Simulation summary

crystal & symmetry & system & method & remark & result \\
\hline
Mn2Ba3O8 & No. 166 & neutral O vacancy (5-fold site), 26-site supercell & PBEsol & doubtful: two programs disagree under PBEsol & largest local spin magnetic moment μ_spin 2.956 μ_B \\
TiAg & P4/nmm & (100) surface, 7.1 Å film & PBE & doubtful: it includes the strain energy of another functional's geometry & γ_surf 1.5 J/m2 \\
W2S3Se & Pm & sheet, 2 layers & PBE+D3(BJ) & doubtful & IP 4.8 eV \\
ZnCd2MgTe2Se2 & No. 1 & - & PBEsol & - & harmonic mean of the directional hole effective masses 0.224 m₀; Hill shear modulus 16.35 GPa; E_VRH 43.97 GPa; highest Γ-point phonon frequency of the simulation cell 282.6 cm⁻¹; mixing enthalpy with respect to I-4 MgCd2ZnTe4 and I-4 MgCd2ZnSe4 8.059 meV atom⁻¹; ν (Hill average) 0.344 \\